{"compound": "unsupported (001) nanosheet comprising 6 cationic layers of orthorhombic Pca21-Hf0.5Zr0.5O2", "system": "polar axis c, Hf and Zr in alternate planes, with 1 × (O replaced by 2 Cl) on each face per 26 Å² cell, faces named by its polarization as cut", "method": "HSE06 on r²SCAN+rVV10 geometries", "remark": "not checked against measurements; the film left that phase as it relaxed, and what it became depends on the search", "excess energy per surface area (mean of both faces, relative to the crystal and free HCl and H2O at 0 K) [J/m²]": 0.973, "energy relative to the bulk monoclinic (P21/c) phase and free HCl and H2O at 0 K [meV per cation]": 334.7, "vacuum level at the polarization's positive face minus that at its negative face [eV]": -0.07}
{"compound": "unsupported (001) nanosheet comprising 8 cationic layers of orthorhombic Pca21-ZrO2", "system": "polar axis c, with 2 × (O replaced by 2 F) on each face per 27 Å² cell, faces named by its polarization as cut", "method": "HSE06 on r²SCAN+rVV10 geometries", "remark": "not checked against measurements; the film left that phase as it relaxed, and what it became depends on the search", "excess energy per surface area (mean of both faces, relative to the crystal and free HF and H2O at 0 K) [J/m²]": -1.587, "energy relative to the bulk monoclinic (P21/c) phase and free HF and H2O at 0 K [meV per cation]": -267.9, "vacuum level at the polarization's positive face minus that at its negative face [eV]": 0.01}
{"compound": "unsupported (111) nanosheet comprising 5 cationic layers of orthorhombic Pca21-HfO2", "system": "polar axis c, with 4 × (O replaced by 2 F) on each face per 45 Å² cell", "method": "one-shot HSE06 on r²SCAN+rVV10 orbitals and geometries", "remark": "not checked against measurements; includes the effect of the field from its faces' net charge", "excess energy per surface area (mean of both faces, relative to the crystal and free HF and H2O at 0 K) [J/m²]": -0.869, "energy relative to the bulk monoclinic (P21/c) phase and free HF and H2O at 0 K [meV per cation]": -171.7, "energy change from the bare film (per O replaced by 2 F, taking up HF and giving off H2O, negative if favorable) [eV]": -1.560}